With transition-state theory with Eckart tunneling on CCSD(T)//ωB97X-D3(BJ), we obtain for Pt(CH₃)₂(CO)₂ + SiCl₂ → Pt(SiCl₂CH₃)(CH₃)(CO)₂ (insertion, gas phase) (remark: the same calculation in ωB97M-V missed its lab check on rates; overstated, as the saddle lies below the reactants; may be far slower at low pressure; its basis overbinds saddles with such heavy atoms, so the barrier is probably too low) a log10 rate constant (cm3 molecule-1 s-1, 100 °C, high-P limit) of -13.9, a log10 rate constant (cm3 molecule-1 s-1, 200 °C, high-P limit) of -14.2, a log10 rate constant (cm3 molecule-1 s-1, 300 °C, high-P limit) of -14.4 and a log10 rate constant (cm3 molecule-1 s-1, 400 °C, high-P limit) of -14.5.

With BEEF-vdW on rev-vdW-DF2 geometries, we obtain for an ordered monolayer of the thiol C2H6S (R-SH → RS* + H*, R = ethyl, H* on a surface anion) on uncovered (110) surface of TiO₂ with the rutile structure (areal density 2.61 nm⁻², 1-molecule supercell) (remark: this kind of calculation missed its lab check; sensitive to the slab's thickness; such changes were mostly too negative; protons moved, so the layer isn't quite the equation's product) a work function change upon coating (vacuum level shift, no band bending) of -1.41 eV.